Computed values

Calculations on BaNi<sub>4</sub>F<sub>12</sub> in I4/mmm, No. 139 with r2SCAN yield a volume of 13.8 Å³/atom. With Meep, on r²SCAN+U with the gap of HSE06, we obtain for Mg<sub>7</sub>NiO<sub>8</sub> in P4/mmm, No. 123 a wire grid's extinction ratio at 193 nm of 3.4 dB and a wire grid's transmittance at 193 nm of 77 %. With HSE06, we obtain for CsBaVSe<sub>4</sub> in Pnma, No. 62 a computed least direct gap of 2.15 eV. Calculations on Tl2HgS2 in I4/mmm with r²SCAN+rVV10 yield a formation energy of -0.24 eV/atom. Calculations on a (100) slab of CuC<sub>2</sub>H<sub>6</sub>SeCl in P2<sub>1</sub>/c, No. 14 (alternative termination) with r²SCAN+rVV10 yield a surface energy of 0.31 J/m2. With r2SCAN, we obtain for BaAl2Ge2 in I4/mmm a shear modulus of 24 GPa and a Young's modulus of 62 GPa. Calculations on MnFe<sub>2</sub>Rh<sub>3</sub> in P-3m1, No. 164 with r2SCAN yield a volume of 13.7 Å³/atom. With HSE06 with spin-orbit coupling where it matters, averaged at 300 K, we obtain for C<sub>29</sub>H<sub>4</sub> in P-1, No. 2 (carriers: holes) a mean hole mass in HSE06 of 0.16 mₑ. Calculations on MnSeO<sub>3</sub> in Pnma, No. 62 with r²SCAN+U yield a formation energy of -1.44 eV/atom. In experiments on MnSeO3 (amorphous), the formation enthalpy is -165.9 kcal/mol, or -1.439 eV/atom (298 K, solution calorimetry). With r2SCAN, we obtain for CsWReSiN<sub>6</sub> in I4<sub>1</sub>/a, No. 88 a density of 5.13 g/cm³, an energy above competing phases of 94 meV/atom and a cohesive energy of 5.46 eV/atom. Calculations on TiSe5 in Fmm2 with r²SCAN+D4 yield a magnetic moment of 0.00 μB/atom. With r2SCAN, we obtain for the (20-21) surface of Os2B in P63/mmc a surface energy of 3.30 J/m2.